Computed values

Task: estimate the r2SCAN result for Cu₄Zn₂SnGeSe₈ (Amm2, No. 38).
Answer: ΔEf -0.45 eV atom⁻¹

Q: What does MACE-MPA-0+D3(BJ) (machine-learned potential) give for HfSeHBr (R3m, No. 160)?
A: The ΔEf is -1.29 eV atom⁻¹.